Simulation summary

## monoclinic HfZrO4 (hafnium zirconium oxide) (No. 7), C at the O position (CO), polar orthorhombic phase, Hf and Zr in alternate (001) planes, charge +3, spin 1/2, on the O site with 2 Hf and 2 Zr at a mean 2.19 Å, about C1 symmetry, nucleus: Hf with 7 O at 2.04 to 2.27 Å, 4.8 Å from the atom with the most spin
DFT-HSE06 results
remark: the isotropic part lacks core polarization
A_iso(¹⁷⁷Hf): 11.9 MHz
¹⁷⁷Hf dipolar HFC A_dip (A∥ = A_iso + 2A_dip): 0.53 MHz

## amorphous Si3N4 with surface densities of 4.3 NH2 and 4.3 NH per nm², reaction aniline → NHPh* + H* (by N-H scission, opening one of the surface's Si-N bonds), 1.16 nm² supercell, gas pressure 10 Pa
transition-state theory on ωB97M-V//r2SCAN+rVV10 results
remark: r2SCAN+rVV10 missed its lab check on sticking probabilities; its edge-sharing tetrahedra may be unusually reactive; one patch of a glass that a learned potential made; the adsorbed and transition states count from slightly different forms of the surface; the product can fall back, so it assumes a further step that takes 1 s; the slab has a lower form
log10 of the site-normalised net rate (s⁻¹) at 150 °C, parallel reactions not considered: -10.3
log10 of the site-normalised net rate (s⁻¹) at 250 °C, parallel reactions not considered: -8.6
log10 of the site-normalised net rate (s⁻¹) at 350 °C, parallel reactions not considered: -8.5
log10 of the site-normalised net rate (s⁻¹) at 450 °C, parallel reactions not considered: -9.2

## monoclinic HfO2 (P21/c), interstitial N next to interstitial N, charge +2, on the O site with 3 Hf at 2.04 to 2.14 Å, atom: Hf with 7 O at 2.00 to 2.24 Å and 2 N at 2.74 to 2.82 Å, 2.7 Å from the defect
DFT-r2SCAN results
ground-state Bader charge of Hf: 2.59 e
Hf Bader charge variation ΔQ with respect to the perfect lattice: -0.06 e

## transition state of the gas-phase reaction Si(OCH3)3(CH2CH2CH3) + SiH3NHSiH3 → Si(OCH3)2(N(SiH3)2)(CH2CH2CH3) + CH3OH, singlet path; second reactant: a molecular model of an imide bridge; surface modeled: silicon nitride
ωB97X-D3(BJ) results
bond-forming H···O distance: 1.09 angstrom
Mayer bond index for the forming H-O bond: 0.62

## hexagonal MoSe2 (2H, P63/mmc) with 12.5% Ta occupancy of the Mo site (2.0×10²¹ Ta atoms/cm³), regular array of neutral impurities in a bulk layered crystal clamped at its undoped r2SCAN+rVV10 lattice
r2SCAN on r2SCAN+rVV10 geometries results
remark: the same calculation in HSE06 missed its lab check
SOC-induced change in optical effective mass (undoped host, rigid bands, same hole concentration): 5 %

## (0001) face of bare ruthenium, ordered monolayer of the thiol C2H6S (R-SH → RS* + ½ H2, R = ethyl), 3.97 molecules/nm², 1 per cell
r2SCAN+rVV10 on rev-vdW-DF2 geometries results
remark: not checked against measurements
energy of reaction per attached molecule starting from the unfunctionalised substrate and the gas (negative if downhill): -2.47 eV
bare-surface work function Φ_0: 5.17 eV

## the gas-phase reaction MgCp(SH) → MgCp + SH
a collision-limit estimate on CCSD(T)//PBE0-D3(BJ) results
remark: not checked against measurements
log10 of the upper limit to the high-pressure-limit rate constant (s⁻¹) at 200 °C: -22.9
log10 of the upper limit to the high-pressure-limit rate constant (s⁻¹) at 300 °C: -16.0
log10 of the upper limit to the high-pressure-limit rate constant (s⁻¹) at 400 °C: -11.2

## amorphous In-Ga-Zn oxide (In:Ga:Zn = 1:2:1), Zn atom (bonded to 4 O; 2.60 Å from the defect) at interstitial H (charge -1; as H on metal; nearest metals Zn at 1.7 Å, Ga at 1.9 Å, Zn at 2.6 Å, Ga at 2.9 Å and In at 3.0 Å)
DFT-r2SCAN results
remark: such values missed their lab check; a learned potential made the glass; usually not the lowest form at this charge; includes a lasting rearrangement of the glass
QCC C_Q for Zn-67: 22.2 MHz
asymmetry η_Q of the quadrupole coupling tensor: 0.81

## ZrCp(NMe2)3 adsorbed on amorphous SiO2 with 4.1 OH per nm², coverage 0.69 per nm², reacted: ZrC11H24N3 (with H from the surface, on O)
HSE06-D3//r2SCAN+rVV10 results
remark: the same calculation in r2SCAN+rVV10 missed its lab check; one small patch, and a learned potential made the glass; the surface is metastable, as it has a lower form; other products may be lower
reactive chemisorption energy, gas-phase reference (negative = exothermic): -2.23 eV

## melt-quenched amorphous InGaZnO4 (quench rate 270 K/ps), H atom (neighbours Zn at 1.66 Å (which has 3 O), Zn at 1.76 Å (3 O); nearest O at 2.79 and 2.80 Å) at an O vacancy holding one H (charge +1; as H on metal; the missing O was bonded to 1 In and 3 Zn; nearest metals Zn at 1.9 Å, Zn at 1.9 Å, Zn at 2.3 Å, In at 2.4 Å and Ga at 3.6 Å)
DFT-r2SCAN results
remark: such values missed their lab check, which had only other elements; a learned potential made the glass
NQCC C_Q for ²H: 0.053 MHz
asymmetry η_Q of the quadrupole coupling tensor: 0.60

## one Ga atom on free-standing monolayer h-BN with a six-atom hole (one ring) whose 6 rim atoms each carry one H
rev-vdW-DF2 on r2SCAN+rVV10 geometries results
remark: not checked against measurements
penetration barrier through the sheet from the landing site: 0.84 eV
energy barrier for passing through the monolayer from its lowest-energy site: 1.04 eV

## orthorhombic TiSi2 (titanium silicide) (No. 70), off-center P_Ti, a shortest, b intermediate, c longest
DFT-r2SCAN results
defect relaxation volume (192-site supercell): 7.7 Å3
distance from the point-defect atom to the closest silicon atom: 2.21 angstrom
off-centre displacement of the P defect atom from its site: 0.76 angstrom
Q_Bader(P), defect atom: -1.40 e

## orthorhombic LuPt2Si (lutetium platinum silicide) (No. 62), r2SCAN-relaxed structure, c < b < a
DFT-r2SCAN results
ballistic conductance per unit area across the (001) plane: 0.391 ×10¹⁵ S/m²
ballistic conductance per unit area across the (100) plane: 0.250 ×10¹⁵ S/m²
ballistic conductance per unit area across the (010) plane: 0.385 ×10¹⁵ S/m²
ballistic conductance per unit area across the (110) plane: 0.312 ×10¹⁵ S/m²
ballistic conductance per unit area across the (101) plane: 0.344 ×10¹⁵ S/m²
ballistic conductance per unit area across the (011) plane: 0.360 ×10¹⁵ S/m²

## amorphous In-Ga-O with In:Ga = 3:1, O atom (neighbours In at 2.07 Å (which has 5 O), In at 2.10 Å (5 O), In at 2.43 Å (6 O), In at 2.43 Å (6 O)), quenched structure 3, no defects, broadening of 1 eV, energy axis shifted so the ZnO peak matches experiment
r2SCAN with half a core hole results
remark: not checked against measurements; a learned potential made the glass
cross section at the 1st of 4 maxima in the O K-edge NEXAFS spectrum: 1.27 Mb
σ_abs at O K-edge peak 2 of 4: 0.95 Mb
absolute height of the 3rd of 4 oxygen K-edge absorption peaks: 0.80 Mb
σ_abs at the 4th of 4 O K-edge maxima: 0.48 Mb

## 4H-SiC (P63mc), Fe on Si's site, 4H polytype, charge +2, spin 1, on the hexagonal site of Si, about C3v symmetry, nucleus: Si with 4 C at 1.87 to 1.93 Å, 3.11 Å from the atom with the most spin, mean of 3 alike
PBEsol on HSE06 geometries results
remark: may be spin-contaminated
spin-up minus spin-down electron count in the atom's Voronoi cell: 0.014 electrons

## gas-phase reaction Hhfac → CF3CCC(CF3)O + H2O, Hhfac: hexafluoroacetylacetone (enol), hfac: hexafluoroacetylacetonate
r2SCAN-D4//PBE0-D3(BJ) results
remark: the same calculation in ωB97M-V missed its lab check on main-group barriers
activation enthalpy at 298 K (one step): 353.8 kJ/mol